DFT results

## Ta₃Hf₄ in No. 139
r2SCAN results
single-crystal elastic constant C33: 159.8 GPa
single-crystal elastic constant C44: 48.33 GPa
Poisson's ratio from the Hill-averaged bulk and shear moduli: 0.359
longitudinal wave velocity of the polycrystalline aggregate: 3.525 km/s
polycrystalline transverse sound velocity: 1.654 km/s
elastic Debye temperature θD: 202.9 K